First-principles data

alpha-GeTe, substitutional O impurity at the Te site, dopant-favourable growth limit, (Δμ_O, Δμ_Te) = (-2.85, -0.08) eV with respect to the elements | r2SCAN+rVV10 with HSE06 band edges (remark: not checked against measurements) | formation energy with Fermi level at valence band top (charge -1) 2.22 eV | formation energy with Fermi level at valence band top (charge -3) 2.63 eV | formation energy with Fermi level at valence band top (charge -4) 3.27 eV | formation energy with Fermi level in mid gap 1.55 eV
cubic BN, substitutional Er impurity at the B site, μ$_i$ = μ$_i$(pure element) for every species | HSE06 (remark: the guest's 4f shell is frozen; not checked against measurements) | formation energy with Fermi level at valence band top (charge +1) 9.33 eV